We ran PBEsol on IrGaSi (P2/m, No. 10) (superlattice with 1/1 periodicity) and found that its N(E) within ~0.4 eV of E_F is 0.304 states/eV per atom.